{"formula": "cubic Ca-Hf-Ir-Ga compound CaHfIrGa", "sg": "No. 216", "xc": "PET-OMat-S+D3(BJ) (machine-learned potential)", "shear modulus (VRH average) [GPa]": 54.79, "Young's modulus (Voigt–Reuss–Hill average) [GPa]": 144.1, "Voigt-Reuss-Hill Poisson ratio ν_VRH": 0.315, "isotropic aggregate VP [km s⁻¹]": 4.199, "isotropic aggregate VS [km s⁻¹]": 2.184, "Debye temperature derived from elastic moduli [K]": 281.0}
{"formula": "monoclinic ordered HfS0.25Se0.25Te1.5", "sg": "No. 6", "xc": "SevenNet-0+D3(BJ) (machine-learned potential)", "formation enthalpy [eV per atom]": -0.93}
{"formula": "hexagonal yttrium nickel telluride Y2Ni2Te (11-20)", "sg": "No. 187", "case": "6.0 Å slab", "xc": "DFT (LDA)", "WF [eV]": 3.97}
{"formula": "tetragonal strontium palladium tin arsenide Sr2Pd4Sn3As", "sg": "No. 115", "case": "substitutional silver impurity at the palladium site (site 3 of 3), 1 of 16 replaced", "xc": "DFT (r2SCAN)", "density of states within about 0.4 eV of the Fermi energy [states/eV per atom]": 0.448}
{"formula": "Ti-V-Al compound TiVAl2", "case": "slab model of the (100) surface, ~8 Å thick ({110} of the parent tetragonal lattice)", "xc": "r2SCAN-L", "density of states within about 0.2 eV of the Fermi energy [states/eV per atom]": 0.696}
{"formula": "tetragonal Co-Au-Sn compound CoAuSn4", "sg": "No. 123", "xc": "r2SCAN+rVV10", "density of states within about 0.4 eV of the Fermi energy [states/eV per atom]": 0.438}
{"formula": "RbLi2BiCl6", "sg": "R-3", "case": "Si substituting for Bi, 1 in 4", "xc": "DFT (r2SCAN)", "net μ_spin per cell [Bohr magnetons]": 1, "highest spin moment of any atom [Bohr magnetons]": 0.383}
{"formula": "tetragonal Hf-Ru-In compound Hf5Ru4In (110)", "sg": "No. 123", "case": "4.5 Å slab", "xc": "DFT-PBEsol", "WF [eV]": 4.21}
{"formula": "tetragonal calcium manganese nickel phosphide CaMnNiP2 (100)", "sg": "No. 119", "case": "7.5 Å slab", "xc": "PBEsol+DMFT", "calculated bandgap [eV]": 0.00}
{"formula": "orthorhombic hafnium tantalum platinum silicide HfTaPt2Si2", "sg": "No. 31", "xc": "PET-OMAD-S (machine-learned potential)", "average volume per atom [Å³ per atom]": 15.3}
{"formula": "Sr2Ni4SnSb3", "sg": "P-4m2", "case": "neutral Ni vacancy (site 2 of 3), 30-atom cell", "xc": "DFT (r2SCAN)", "mean outward relaxation of the nearest neighbours around the defect [Å]": 0.052, "maximum displacement of a host atom from its unrelaxed position [Å]": 0.116}
{"formula": "AgAl", "sg": "Fd-3m", "case": "(001) surface, 8.0 Å film", "xc": "DFT (LDA)", "density of states within about 0.2 eV of the Fermi energy [states/eV per atom]": 0.450}